NbAl10 in Fd-3m by DFT-r2SCAN -> real relative permittivity (n² − k²) at 633 nm -6.8, imaginary relative permittivity (2nk) at 633 nm 33
La$_2$ScAu$_3$Ga$_4$ in P$\bar{4}$m2, no. 115 by DFT-r2SCAN (remark: metallic, and in good metals electrons carry most of the heat) -> Pugh's ductility index (B/G) 2.61, speed of sound (longitudinal) 3.88 km/s, sound velocity v$_T$ (shear mode) 1.95 km/s, Debye sound velocity v$_D$ 2.19 km/s, T$_{Debye}$ 235 K, κ$_{min}$ 0.56 W m⁻¹ K⁻¹
Sr$_2$Ir$_5$Ge$_4$ in Fmmm, no. 69 by DFT-r2SCAN -> ε″ (interband, 0.5 eV) 41, ε″ (interband, 0.75 eV) 40, ε″ (interband, 1 eV) 32, ε″ (interband, 1.25 eV) 24, ε″ (interband, 1.5 eV) 18, ε″ (interband, 2 eV) 13
Tc$_3$P in I$\bar{4}$2m, no. 121 by DFT-r2SCAN -> average Tc Bader charge 0.22 e, average P Bader charge -0.67 e